{"compound": "In4NP2As", "space_group": "P-4m2", "method": "GFN1-xTB (tight binding)", "B_0 [GPa]": 64}
{"compound": "tetragonal Al₆Co₄NbTa", "space_group": "I4/mmm, #139", "method": "r²SCAN", "atomic volume [Å³/atom]": 13.0}
{"compound": "trigonal B₂NP", "space_group": "P3m1, #156", "method": "r²SCAN", "remark": "without LO-TO splitting", "highest-frequency Γ mode without LO–TO splitting [1/cm]": 970}
{"compound": "orthorhombic Cd₃SSe₂", "space_group": "Cmc2₁, #36", "method": "Stillinger-Weber (force field)", "atomic volume [Å³/atom]": 26.7}
{"compound": "beta-platinic oxide", "system": "under uniaxial strain of -1.5% in the [001] direction", "method": "r²SCAN", "remark": "without LO-TO splitting", "highest-frequency Γ mode without LO–TO splitting [1/cm]": 711, "experiment": "unstrained PtO2 (α, P-3m1): highest zone-centre phonon 560 cm⁻¹ (Eg, highest of Raman-active modes only, Raman scattering)"}
{"compound": "orthorhombic CrN₂W", "space_group": "Pmm2, #25", "method": "DFT-LDA", "atomic volume [Å³/atom]": 8.9}
{"compound": "tetragonal SiTiZn₂", "space_group": "P4/mmm, #123", "system": "(001) plane strained biaxially by +2%, remaining dimensions unchanged", "method": "SOGGA", "DOS within ~0.2 eV of E_F [states/eV per atom]": 0.307, "average v_F [10⁵ m/s]": 6.230, "total energy per atom referenced to zero strain [meV per atom]": 10.26, "average in-plane stress (σ_xx + σ_yy)/2 (tensile > 0) [GPa]": 6.110}
{"compound": "monoclinic AlGaSc₆Si₄", "space_group": "C2/m, #12", "method": "r²SCAN+D3(BJ)-ATM", "formation enthalpy [eV atom⁻¹]": -0.77}
{"compound": "NiAlAs", "space_group": "F-43m", "system": "on the lattice of NiAlP", "method": "SCAN", "calculated E_g [eV]": 0.00}
{"compound": "monoclinic CaMg₂Pt₄Y₃", "space_group": "C2, #5", "method": "GAM", "formation enthalpy [eV atom⁻¹]": -0.65}
{"compound": "tetragonal Cs₂Se₄TlV", "space_group": "I4̄2m, #121", "system": "under uniaxial strain of -0.75% in the [110] direction", "method": "r²SCANh", "calculated direct band gap [eV]": 2.522, "total energy per atom referenced to zero strain [meV per atom]": 0.016, "uniaxial tensile stress (negative in compression) [GPa]": -0.017}
{"compound": "NbWS3Se", "space_group": "P3m1", "method": "HSE06+D3(BJ)", "remark": "without LO-TO splitting", "highest-frequency Γ mode without LO–TO splitting [1/cm]": 445}
{"compound": "BaCoSiO6", "space_group": "P312", "method": "HSE12s", "remark": "not the ground state; doubtful: the run may have ended in a false, metastable or unconverged electronic or spin state", "frequency of the lowest Γ-point optical mode (negative values denote imaginary frequencies) [1/cm]": -1840}
{"compound": "rhombohedral Al₃As₅BGa", "space_group": "R3m, #160", "method": "RS-DDH", "calculated E_g [eV]": 0.76}
{"compound": "tetragonal Al₂SiZr", "space_group": "I4/mmm, #139", "method": "r²SCAN", "DOS within ~0.2 eV of E_F [states/eV per atom]": 0.392, "average v_F [10⁵ m/s]": 5.525, "modulus of rigidity (Hill average) [GPa]": 82.93, "modulus of elasticity (Hill average) [GPa]": 201.5, "C11 [GPa]": 220.4, "C12 [GPa]": 116.8}
{"compound": "cubic BMg₂Pt₆", "space_group": "Fm3̄m, #225", "method": "HSE", "calculated E_g [eV]": 0.00}
{"compound": "cubic AsBaO₆ScSr", "space_group": "F4̄3m, #216", "method": "r²SCAN", "electron band mass [m₀]": 0.56}
{"compound": "cubic CoW", "space_group": "Pm3̄m, #221", "system": "at the lattice parameters of CoFe", "method": "SCAN", "DOS within ~0.2 eV of E_F [states/eV per atom]": 0.663, "spin polarization P close to the Fermi level [%]": 15.67, "largest atomic spin magnetic moment [μ_B]": 1.631}
{"compound": "triclinic Mg₃S₂Te₄Zn₃", "space_group": "P1, #1", "method": "PET-OMat-S+D3(BJ) (machine-learned potential)", "B_0 [GPa]": 48}
{"compound": "Fr2TlInI6", "space_group": "Fm-3m", "method": "GGA-PBEsol", "atomic volume [Å³/atom]": 46.0}
{"compound": "tetragonal InPt₂Sc", "space_group": "I4̄m2, #119", "method": "r²SCAN+D3(BJ)-ATM+SOC", "DOS within ~0.2 eV of E_F [states/eV per atom]": 0.324, "average v_F [10⁵ m/s]": 6.461}
{"compound": "rhombohedral bismuth iron oxide", "system": "(101̄0) plane strained biaxially by +2%, remaining dimensions unchanged", "method": "AM05", "calculated E_g [eV]": 0.88}
{"compound": "rhombohedral O₉Sc₄Sr₃", "space_group": "R3̄m, #166", "method": "HSE", "atomic volume [Å³/atom]": 13.7}
{"compound": "cubic AlAuHf", "space_group": "F4̄3m, #216", "method": "optPBE-vdW", "electron band mass [m₀]": 0.34}